Computed values

r2SCAN meta-GGA run on Ga4Cu2Mg3 in C2/m finished: ratio of absorption cross-section to particle volume for a small sphere suspended in water at wavelengths of 400 to 700 nm = 10 μm²/μm³, ratio of absorption cross-section to particle volume for a small sphere suspended in water at wavelengths of 700 to 1350 nm = 4.1 μm²/μm³
r2SCAN meta-GGA run on AlTiCu2 in P63/mmc finished: ratio of absorption cross-section to particle volume for a small sphere suspended in water at wavelengths of 400 to 700 nm = 14 μm²/μm³, ratio of absorption cross-section to particle volume for a small sphere suspended in water at wavelengths of 700 to 1350 nm = 4.4 μm²/μm³
r2SCAN meta-GGA run on BiZnPd6 in P4/mmm finished: ratio of absorption cross-section to particle volume for a small sphere suspended in water at wavelengths of 400 to 700 nm = 12 μm²/μm³, ratio of absorption cross-section to particle volume for a small sphere suspended in water at wavelengths of 700 to 1350 nm = 3.0 μm²/μm³
r2SCAN meta-GGA run on AlLaSi2 in P-3m1 finished: ratio of absorption cross-section to particle volume for a small sphere suspended in water at wavelengths of 400 to 700 nm = 12 μm²/μm³, ratio of absorption cross-section to particle volume for a small sphere suspended in water at wavelengths of 700 to 1350 nm = 6.6 μm²/μm³